DFT results

r2SCAN predicts that tetragonal Bi$_{31}$CoO$_{32}$Se$_{16}$ (P4mm) has a density ρ of 9.29 g/cm³, an E$_{hull}$ (compound itself excluded from the hull) of 22 meV per atom, an atomization energy per atom of 3.61 eV atom⁻¹ and a density of states at the Fermi energy of 0.20 per eV per atom. r2SCAN predicts that triclinic Zr$_{36}$Pb$_{12}$SiO$_{12}$ (P1) (no spin) has a density ρ of 8.68 g/cm³, an atomization energy per atom of 5.79 eV atom⁻¹ and a density of states at the Fermi energy of 0.602 per eV per atom. the study of adsorption in HSE06+D4 (starting from r2SCAN+rVV10's structures) predicts that the (11-20) face of trigonal thulium silver telluride (TmAgTe2) (P3m1) (remark: at this coverage) has a H* adsorption energy ΔE$_{ads}$ (hybrid DFT, HSE06+D4) of 1.35 eV. r2SCAN gives cubic trinickel tetrasulfide (Fd$\bar{3}$m) a largest atom-resolved magnetic moment of 0.52 μ_B, a magnetic polarization J of 0.03 T and a magnitude of the spin polarization at the Fermi level of 61 %. r2SCAN gives the (11-24) surface of Gd2Sn (P63/mmc) a surface energy σ of 1.0 J/m². r2SCAN predicts that AlMo4S8 (F-43m) (remark: the magnetic order is undecided) has a total magnetic moment per atom of 0.1 Bohr magnetons per atom. r2SCAN+rVV10 gives monoclinic Li$_5$SbO$_5$ (C2/m) a bulk modulus B$_0$ of 105 GPa. HSE06 gives orthorhombic Ag$_2$HgGeSe$_2$S$_2$ (Pmn2$_1$) a calculated energy band gap of 1.0 eV. r2SCAN predicts that the hexagonal CaNd$_5$In$_3$ (10$\bar{1}$0) surface (P$\bar{6}$2m) (remark: on the CaNdIn side of (10−10), with the saddle 0.76 eV below the gas) has a r²SCAN barrier height E$_b$ for dissociative chemisorption of gaseous H$_2$O of 0.00 eV. r2SCAN+rVV10 gives a neutral Te vacancy in Bi2WO4(TeO3)2 (C2/c) a change in net spin moment caused by a single vacancy of 0.00 μ_B. HSE06 predicts that monoclinic Ag$_2$ZnIn$_2$S$_5$ (C2) has a calculated minimum direct energy gap of 1.59 eV, a calculated electronic band gap E$_g$ with SOC included of 1.58 eV, a density ρ of 4.69 g/cm³ and an E$_{hull}$ (compound itself excluded from the hull) of 20 meV per atom. r2SCAN+rVV10 gives Bi4Se3S3 (Pmc21) a hydrogenic acceptor ionization energy E$_A$ of 4.1 meV, an effective acceptor Bohr radius a$_A$ of 30.7 angstrom, a hydrogenic donor ionization energy E$_D$ of 2.5 meV, an orbit radius of a donor electron in the hydrogenic model of 48.4 angstrom and a total (electronic + ionic) dielectric constant ε$_0$ for screening of a point charge of 59.9. r2SCAN+rVV10, averaged at 300 K gives NaGaTe2 (I4/mcm) a mean hole effective mass m$_h$* of 0.53 m₀. r2SCAN+U predicts that orthorhombic ScMoO$_4$ (Pbcn) has a formation energy per atom of -2.8 eV atom⁻¹. r2SCAN predicts that Sc4TiN5 (I4/mmm) has a formation energy per atom of -2.1 eV atom⁻¹. r2SCAN+rVV10 predicts that rhombohedral Bi$_3$S$_4$ (R$\bar{3}$m) has a monolayer ionization potential of 4.83 eV, a ΔE$_{vac}$ across an isolated layer of 0.00 eV, a calculated band gap increase from bulk to freestanding monolayer of 0.00 eV, a 2D magnetization M$_{2D}$ of a freestanding layer of 0 μB per nm² and an E$_{exf}$ per unit area of 18.4 meV/Å^2.